First-principles data

| Compound | Space group | System | Functional | Remark | Result |
|---|---|---|---|---|---|
| MgYRh(010) | Pnma | t_film = 8.1 Å | optB88-vdW | doubtful: it includes the strain energy of another functional's geometry | surface energy 1.3 J/m2 |
| Hf4CN(010) | Cmmm | t_film = 7.5 Å | DFT (LDA) | - | density of states within about 0.2 eV of the Fermi level 0.847 states/eV per atom |
| HfPtSe3Te | Cm | sheet, 1 layer | rVV10 | - | energy of formation -0.6 eV/atom |
| PrAlH6(11-20) | R-3m | t_film = 12.6 Å | DFT-PBEsol | - | surface energy 0.6 J/m2 |
| ordered Ga0.4Al0.6N | I-4m2 | substitutional Pb impurity at the Al site (site 1 of 2), 1 of 15 replaced | HLE17 | - | net spin moment of the cell 1.01 μB; largest spin moment on one atom 0.171 μB |
| Sc3BiC | R-3m | - | DFT-PBEsol | - | volume 18 Å³/atom |
| Mg2PtSn(0001) | P63/mmc | t_film = 16.9 Å | mTASK | doubtful | density of states within about 0.2 eV of the Fermi level 0.227 states/eV per atom |
| Fe3Ni5 | Cmmm | - | WC | - | net moment 1.4 μB/atom |
| H2P2ZrO6 | P-3 | isolated sheet, 2-layer-thick film | rVV10 | - | hole mass (harmonic mean over directions) 3.899 m_e |
| Zn2GeSi2O8 | P-1 | neutral Si monovacancy, 26-atom simulation cell | DFT-PBEsol | doubtful: it relaxed to a cell whose proportions differ from the given one's by over 8% | net spin moment of the cell 3.5 μB; largest spin moment on one atom 0.545 μB |
| Fe2Co3Ni2 | - | slab model of the (100) surface, ca. 8 Å thick, in the ordered crystal's own setting, outermost Fe sites occupied by Ru | DFT-PBEsol | - | mean distance to the nearest neighbour 2.415 Å; height between the outermost atoms 7.069 Å; distance from a replaced site to the nearest atom of the rest of the film 2.441 Å |
| VW2 | I4/mmm | (001) surface, 18.5 Å film | DFT-r2SCAN | - | surface energy 4.5 J/m2 |
| B20 PtAl | P213 | Cr substituting for Pt, 1 in 32 | r2SCAN+rVV10 | - | density of states within about 0.4 eV of the Fermi level 0.165 states/eV per atom; spin polarisation near the Fermi level 1.19 %; net spin moment of the cell 4.703 μB; largest spin moment on one atom 3.644 μB |
| LiTiIrSi | F-43m | neutral Si monovacancy, 64-atom cell, chemical potentials of the pure elements | vdW-DF2 | doubtful: it includes the strain energy of another functional's geometry | defect formation energy 3.1 eV |
| Cu7GaAl4 | P-1 | neutral antisite Ga on the Al sublattice (next to 4 Al and 8 Cu), 24-atom cell, chemical potentials of the pure elements | PET-MAD-S 1.6 (machine-learned potential) | - | defect formation energy 0.2 eV |
| D03 Fe3Co | Fm-3m | - | DFT-PBEsol | - | calculated band gap 0.0 eV |